Simulation summary

When the (1 0 0) ordered Hf0.5Zr0.5O2 surface in Pmmn, orthorhombic (5.4 Å slab) is calculated with HSE06@PBE, the theoretical band gap is 4.3 eV.
We ran PBE on the (001) surface of Hf3C2N in Immm (19.4 Å film) and found that its theoretical band gap is 0.0 eV.
We ran HSE03 on a 2D slab of Sc6Se3Te2S4 and found that its theoretical band gap is 1.8 eV.
We ran r2SCAN on the (11-20) Nb2CN surface in R-3m, rhombohedral (4.7 Å slab) and found that its theoretical band gap is 0.0 eV.
We ran r2SCAN on a (001) film of TiAu2 (about 13 Å thick) and found that its theoretical band gap is 0.0 eV.
We ran HSE06@PBE on the (1 1 0) HP3-silicon disulfide surface (10.0 Å slab) and found that its theoretical band gap is 3.6 eV.
When BaTeS2 in P-421m, tetragonal is calculated with PBEsol0, the theoretical band gap is 2.8 eV.
When ordered WS1.5Se0.5 in Cm, monoclinic is calculated with PBE+D3(BJ), the theoretical band gap is 0.9 eV.
When the (0001) t-tellurium surface (17.9 Å slab) is calculated with HSE06, the theoretical band gap is 0.0 eV. As measured, bulk Te (P3121) has a band gap of 0.33 eV (0 K, direct).
We ran PBEsol on the (0 0 1) Cu3Al2 surface in C2/m, monoclinic (10.3 Å slab) and found that its theoretical band gap is 0.0 eV. When bulk Cu3Al2 (δ) is measured, the band gap is 0 eV (metallic, no gap).
When a 2D slab of germanium disulfide (GeS2) in P42/nmc, tetragonal (number of layers: 3) is calculated with HSE06@PBE, the theoretical band gap is 2.3 eV. In the lab, bulk GeS2 (amorphous, glass) shows an optical gap of 3.2 eV (approximate).
When the (11-20) surface of SrGaSiH in P3m1 (4.2 Å film) is calculated with HSE06@PBE, the theoretical band gap is 1.1 eV.